{"formula": "LaPdRuSn2", "sg": "I-4m2, #119", "case": "-1.6% uniaxial strain along [001]", "xc": "GGA-PBE", "unit cell dimension a [angstrom]": 4.493, "lattice parameter c [angstrom]": 11.29, "ρ [g/cm^3]": 8.507, "average nearest-neighbor distance [angstrom]": 2.807, "minimum first-shell distance around La [angstrom]": 3.490, "longest La bond length in the first coordination shell [angstrom]": 3.607}
{"formula": "Ti3Ta3Al2C4", "sg": "P3m1, #156", "case": "-1% biaxial strain in the (10-10) plane", "xc": "DFT-LDA", "electronic density of states near the Fermi level (within about 0.4 eV) [states/eV per atom]": 0.313}
{"formula": "TiNbCu4", "sg": "F-43m, #216", "xc": "PW91", "electronic density of states near the Fermi level (within about 0.2 eV) [states/eV per atom]": 1.589}
{"formula": "GeSi5C6", "sg": "P31m", "xc": "GGA-PBEsol", "ρ [g/cm^3]": 3.723, "average nearest-neighbor distance [angstrom]": 1.891, "unit cell dimension a [angstrom]": 5.370, "lattice parameter c [angstrom]": 5.093, "⟨dNN⟩ (Ge site, 4-fold coordination) [angstrom]": 1.969}
{"formula": "CuZnSn2O6", "sg": "R3, #146", "xc": "GGA-PBE", "V/N [A^3/atom]": 11.9}
{"formula": "polar orthorhombic HfO2", "sg": "Pca21, #29", "case": "+0.8% biaxial strain in the (010) plane", "xc": "HSE06@PBE", "computed bandgap [eV]": 6.28, "measured": "unstrained HfO2 (phase not stated): band gap = 5.8 eV (approximate)"}
{"formula": "SnSiGe2", "sg": "Cm, #8", "xc": "HSE06 hybrid DFT", "computed bandgap [eV]": 0.22}
{"formula": "Cs2SnSe3", "sg": "C2/m, #12", "xc": "GGA-PBEsol", "conduction-band effective mass [m0]": 0.35}
{"formula": "AlB2N3", "sg": "R32, #155", "case": "at 1 GPa", "xc": "HSE06 hybrid DFT", "computed bandgap [eV]": 3.36}
{"formula": "Ti2NbAl5", "sg": "Pmm2, #25", "case": "-3% biaxial strain in the (100) plane", "xc": "WC", "electronic density of states near the Fermi level (within about 0.2 eV) [states/eV per atom]": 0.475}
{"formula": "Ga3AlAs3Sb", "sg": "Amm2, #38", "xc": "r2SCAN meta-GGA", "hole conductivity effective mass (directional harmonic mean) [m0]": 0.128}
{"formula": "LaLuGa2O6", "sg": "I-42m, #121", "xc": "SevenNet-l3i5 (machine-learned potential)", "formation energy [eV atom⁻¹]": -2.62}